Calculated properties

monoclinic Ba3AuP [P2_1/m] | r2SCAN+rVV10 | imaginary part of the dielectric constant due to interband transitions at 3 eV 4.4 | imaginary part of the dielectric constant due to interband transitions at 5 eV 5.1
monoclinic AuSbP2F12 [P2_1/c] | r2SCAN+rVV10 | mean Bader charge on gold atoms 0.22 e | mean Bader charge on antimony atoms 3.39 e | mean Bader charge on phosphorus atoms 2.77 e | mean Bader charge on fluorine atoms -0.76 e
rhombohedral PtCdSn [R-3m] | r²SCAN | nearest-neighbour Pt–Sn distance 2.69 Å | nearest-neighbour Pt–Cd distance 2.81 Å
orthorhombic K2Ni3Se4 [Fddd] | r²SCAN | nearest-neighbour Ni–Se distance 2.32 Å | nearest-neighbour K–Se distance 3.48 Å
EuCrF6 [Fm-3m] | HSE06 | maximum absolute local magnetic moment on Eu (atomic-sphere integration) 5.85 μB | maximum absolute local magnetic moment on Cr (atomic-sphere integration) 2.42 μB
tetragonal Pd6PtAg [P4/mmm] | r²SCAN | imaginary part of the dielectric constant due to interband transitions at 3 eV 10 | imaginary part of the dielectric constant due to interband transitions at 5 eV 4.8
rhombohedral Rb3Pa3UN8 [R-3m] | r²SCAN | nearest-neighbour U–N distance 2.20 Å | nearest-neighbour Pa–N distance 2.29 Å | nearest-neighbour Rb–N distance 3.14 Å
PbRuF7 [P-1] | r2SCAN+rVV10 | conduction-band effective mass at 13° from the c axis 25 m_e
AgIn12Bi6 [R-3] | r2SCAN+rVV10 | silver 4d occupation number per atom 9.8 | centroid of the occupied Ag 4d PDOS (E_F = 0) -5.07 eV | indium 5s occupation number per atom 1.3 | centroid of the occupied In 5s PDOS (E_F = 0) -4.76 eV | indium 5p occupation number per atom 1.7 | bismuth 6s occupation number per atom 1.8
tetragonal La2ZnGa7 [P-4m2] | r²SCAN | minimum Ga–Ga interatomic distance 2.47 Å | nearest-neighbour Zn–Ga distance 2.58 Å | nearest-neighbour La–Ga distance 3.35 Å
orthorhombic Hf2Ru5B4 [Pbam] | r²SCAN | formation energy per atom -0.62 eV/atom
tetragonal MnCo2Al3 [P4/mmm] | r²SCAN | elastic tensor component C11 215 GPa | elastic tensor component C12 89.1 GPa | elastic tensor component C13 83.4 GPa | elastic tensor component C33 233 GPa | elastic tensor component C44 145 GPa | elastic tensor component C66 147 GPa
monoclinic Ga2SeS2 [Cc] | r²SCAN | principal EFG component V_zz at the Se site -34.5 ×10²¹ V/m² | asymmetry parameter of the electric field gradient at Se 0.41
orthorhombic TiAu4 [Immm] | r²SCAN | volume per atom 17.2 Å³/atom
FrHo5S8 [C2/m] | r2SCAN+rVV10 | volume per atom 26.5 Å³/atom
orthorhombic Y2Pd4In3 [Cmce] | r²SCAN | volume per atom 20.3 Å³/atom
tetragonal Nb2Ru5SiB2 [P4/mbm] | r²SCAN | niobium 4d occupation number per atom 3.9 | centroid of the occupied Nb 4d PDOS (E_F = 0) -2.94 eV | ruthenium 4d occupation number per atom 7.3 | centroid of the occupied Ru 4d PDOS (E_F = 0) -3.12 eV | silicon 3p occupation number per atom 2.7 | centroid of the occupied Si 3p PDOS (E_F = 0) -4.40 eV
monoclinic Y4N2S3 [C2/m] | r2SCAN shifted to the HSE06 gap | calculated onset energy in excess of the band gap E_g 0.93 eV | direct absorption onset at α = 10 μm⁻¹ 3.61 eV | direct absorption coefficient at 589 nm 0.00 per μm | theoretical maximum power conversion efficiency of a 0.5 μm thick solar cell from direct absorption 4.1 %
orthorhombic Sc2ZrRu2 [Cmmm] | r²SCAN | maximum ρλ over the transport axes 20.2 ×10⁻¹⁶ Ω m²
orthorhombic TiPS [Immm] | r²SCAN | rigidity modulus 92.0 GPa | E-modulus 222 GPa | Poisson's ratio ν 0.21 | ρ_calc 3.97 g/cm^3 | bulk modulus under hydrostatic loading 124 GPa | elastic anisotropy (universal index) 0.31
triclinic C18H32O22Y2 [P-1] | r2SCAN+rVV10 | electron effective mass 6.90 m_e
tetragonal MnFe2SnN [P4/mmm] | r²SCAN | volume per atom 12.7 Å³/atom
K2Tl2CdCl6 [C2/m] | r2SCAN+rVV10 shifted to the HSE06 gap | refractive index at 589 nm for light polarized at 4° to a 1.82 | refractive index along the b axis at 589 nm 1.84 | index of refraction at 589 nm almost perpendicular to the ab-plane 1.86
orthorhombic CaLa2H8 [Immm] | r2SCAN+SOC | spin splitting of the valence band 0.00 meV | linear spin-splitting coefficient for holes 0.00 eV Å | spin splitting Δ_CB 0.00 meV | conduction-band spin-splitting coefficient α 0.00 eV Å
trigonal FrK2I3 [P-3m1] | r2SCAN shifted to the HSE06 gap+SOC | index of refraction at 589 nm for light polarized perpendicular to the c-axis 1.77 | refractive index n_c at 589 nm 1.78
orthorhombic Ca2Pd6SiP [Pmmn] | r²SCAN | principal EFG component V_zz at the P site 1.98 ×10²¹ V/m² | asymmetry parameter of the electric field gradient at P 0.23
La5SeS4 [Immm] | r2SCAN+rVV10 | unscreened Drude plasma energy 5.39 eV | minimum unscreened ħω_p over polarizations 5.22 eV | lowest bulk plasmon energy 11.75 eV | plasmonic figure of merit −ε′/ε″ at 633 nm 1.5 | solar absorptance of an opaque sample 38 % | visible transmittance T_vis at a film thickness of 10 nm 77 %
orthorhombic Ti3Ni5 [Ibam] | r²SCAN | plasma frequency 2.49 eV | root-mean-square Fermi velocity 2.24 ×10⁵ m/s | ρ_0λ product 19.0 ×10⁻¹⁶ Ω m² | smallest intraband plasma frequency 2.14 eV | maximum plasma frequency 3.00 eV | ρ_0λ along the best axis 12.8 ×10⁻¹⁶ Ω m²
cubic Fr2TlCuBr6 [Fm-3m] | HSE06 | calculated energy gap 0.00 eV
orthorhombic HfZn2Al3 [Cmmm] | r²SCAN | perceptual lightness L* 82 | CIE a* 0.00 | b* -2 | chroma C* 2
tetragonal HfTi2SnC [P4/mmm] | r²SCAN | formation energy per atom -0.62 eV/atom
cubic LaPdF6 [Fm-3m] | r²SCAN | electron density-of-states effective mass 1.3 m_e | CB effective density of states at room temperature 3.7e+19 per cm³ | energy of the next same-spin conduction band above the lowest conduction band 0.50 eV | m_h* 1.4 m_e | hole DOS effective mass 4.3 m_e | N_v at room temperature 2.2e+20 per cm³